Computed values

| Formula | Symmetry | Case | Functional | Result |
|---|---|---|---|---|
| scandium digermanide | Cmcm | - | r2SCAN | lattice constant a 3.860 angstrom; b 15.08 angstrom; c lattice constant 3.789 angstrom; ρ_calc 5.727 g/cm3; average nearest-neighbor distance 2.678 angstrom; shortest Sc–X distance (X in the first shell) 2.797 angstrom |
| In5AsAlP7 | R3m | -1% biaxial strain in the (0001) plane | r2SCAN | lattice constant a 4.150 angstrom; c lattice constant 67.98 angstrom; ρ_calc 4.387 g/cm3; average nearest-neighbor distance 2.473 angstrom; shortest As–X distance (X in the first shell) 2.326 angstrom; longest As bond length in the first coordination shell 2.406 angstrom |